formula, space group, case, functional, result
orthorhombic NbNiP₂, No. 62, -, r²SCAN, heat of formation -0.80 eV atom⁻¹
orthorhombic AsGe₂P₃Zn₂, No. 42, -, r²SCAN+D4, electron band mass 0.17 m0
tetragonal Ag₂Sc, No. 139, -, r²SCAN, total magnetic moment per atom 0.00 μ_B/atom
monoclinic GeH₂S₂, No. 4, -, r²SCAN, heat of formation -0.19 eV atom⁻¹
tetragonal neodymium oxybromide, No. 129, -, "r²SCAN, of the electrons alone, at long wavelengths", optical birefringence 0.090; real part of the refractive index 2.072
La2Ir2I, P-6m2, -, r²SCAN, heat of formation -1.13 eV atom⁻¹
Y2O2(CN2), P-3m1, -, "r²SCAN, of the electrons alone", optical birefringence 0.282; real part of the refractive index 1.951
orthorhombic Bi₃Ir₂NiZr₃, No. 44, -, r²SCAN, heat of formation -0.62 eV atom⁻¹
hexagonal AcCl₆Lu, No. 174, temperature: 300, "PET-OMat, anharmonic (SCPH), static frequency at 300 K (on a structure that the potential relaxed and DFT didn't)", static frequency of the lowest Γ-point optical phonon at 300 K from SCPH with a machine-learned potential 34 cm^-1
tetragonal HgLu₂Ru, No. 123, -, linear response in PBEsol, EPC constant λ 0.33
TiOF2, P-6m2, -, r²SCAN, total magnetic moment per atom 0.00 μ_B/atom
monoclinic MoO₆W, No. 4, -, r²SCAN+rVV10, heat of formation -2.21 eV atom⁻¹
CuNbBr3Cl3, R3, -, the Bethe-Salpeter equation (on r²SCAN's bands), S1 exciton binding energy (BSE) 0.412 eV; E(first bright exciton) − E(S1) 0.000 meV; total oscillator strength per unit volume of the lowest-energy bright exciton 1.03 per nm³; exciton singlet–triplet splitting 41.7 meV
sulvanite copper niobium selenide, No. 215, -, "r²SCAN, of the electrons alone, at long wavelengths", optical birefringence 0.000; real part of the refractive index 2.682
hexagonal HfNiS₂, No. 186, temperature: 600, a constant relaxation time in r²SCAN, "Seebeck coefficient α (no doping, 600 K) 282 μV/K"
beta-lithium sodium sulfate, -, -, r²SCAN, total (electronic + ionic) dielectric constant 6.3